Calculated properties

| crystal | symmetry | system | theory | result | measured |
|---|---|---|---|---|---|
| Mg2O6SiSn | R3 | - | MACE-MPA-0 (machine-learned potential) | second-order elastic constant C44 110.9 GPa; highest zone-center phonon frequency of the computed cell 743.4 cm-1; polycrystalline Poisson's ratio ν (Hill average) 0.260; polycrystalline P-wave velocity 8.379 km/s; transverse acoustic velocity v_T in polycrystalline form 4.770 km/s; Debye temperature (elastic) 730.5 K | - |
| TaNbO4F2 | P4/mmm | 1 + 1 superlattice | SevenNet-l3i5 (machine-learned potential) | second-order elastic constant C44 30.56 GPa; polycrystalline Poisson's ratio ν (Hill average) 0.293 | - |
| Ni2RhRu | P3m1 | - | PET-OMat-S (machine-learned potential) | second-order elastic constant C44 73.22 GPa; highest zone-center phonon frequency of the computed cell 270.2 cm-1; polycrystalline Poisson's ratio ν (Hill average) 0.321; polycrystalline P-wave velocity 5.764 km/s; transverse acoustic velocity v_T in polycrystalline form 2.961 km/s; Debye temperature (elastic) 424.4 K | - |
| HfSSe | P3m1 | - | PBE+D3(BJ) | second-order elastic constant C44 12.93 GPa | - |
| TaHfVC2 | R3m | - | MACE-MPA-0 (machine-learned potential) | second-order elastic constant C44 65.80 GPa; highest zone-center phonon frequency of the computed cell 602.9 cm-1; polycrystalline Poisson's ratio ν (Hill average) 0.311; polycrystalline P-wave velocity 5.504 km/s; transverse acoustic velocity v_T in polycrystalline form 2.883 km/s; Debye temperature (elastic) 413.0 K | - |
| wurtzite GaAs | P63mc | - | DFT-PBE | second-order elastic constant C44 32.40 GPa | - |
| OSZr2 | P-6m2 | - | MACE-MPA-0+D3(BJ) (machine-learned potential) | second-order elastic constant C44 4.65 GPa; polycrystalline Poisson's ratio ν (Hill average) 0.405 | - |
| rutile TiO2 | P42/mnm | - | DFT-PBE | second-order elastic constant C44 114.6 GPa; polycrystalline Poisson's ratio ν (Hill average) 0.279; polycrystalline P-wave velocity 9.260 km/s; transverse acoustic velocity v_T in polycrystalline form 5.124 km/s; Debye temperature (elastic) 771.4 K | C44 = 124.43 GPa (rutile, single crystal, 298 K), Poisson's ratio = 0.277 (rutile, single crystal, 298 K, Hill average from single-crystal constants, ultrasonic pulse), longitudinal speed of sound = 9.15 km/s (rutile, polycrystal), transverse speed of sound = 5.04 km/s (rutile, isotropic polycrystalline average), Debye temperature = 760 K (rutile) |
| Hf2OS | P-6m2 | - | MACE-MPA-0+D3(BJ) (machine-learned potential) | second-order elastic constant C44 6.85 GPa; highest zone-center phonon frequency of the computed cell 315.9 cm-1; polycrystalline Poisson's ratio ν (Hill average) 0.382 | - |
| Co3Ag | P63/mmc | - | PET-OMat-S (machine-learned potential) | second-order elastic constant C44 57.47 GPa; highest zone-center phonon frequency of the computed cell 243.8 cm-1; polycrystalline Poisson's ratio ν (Hill average) 0.386; polycrystalline P-wave velocity 4.566 km/s; transverse acoustic velocity v_T in polycrystalline form 1.968 km/s; Debye temperature (elastic) 283.5 K | - |
| HgMgTe2 | P3m1 | - | SevenNet-0+D3(BJ) (machine-learned potential) | second-order elastic constant C44 7.91 GPa; highest zone-center phonon frequency of the computed cell 240.3 cm-1; polycrystalline Poisson's ratio ν (Hill average) 0.398; polycrystalline P-wave velocity 2.970 km/s; transverse acoustic velocity v_T in polycrystalline form 1.223 km/s; Debye temperature (elastic) 127.1 K | - |
| Hg2SSe2TeZn2 | P3m1 | 1 + 1 superlattice | Stillinger-Weber (force field) | second-order elastic constant C44 22.24 GPa; polycrystalline Poisson's ratio ν (Hill average) 0.339; polycrystalline P-wave velocity 3.819 km/s; transverse acoustic velocity v_T in polycrystalline form 1.885 km/s; Debye temperature (elastic) 213.3 K | - |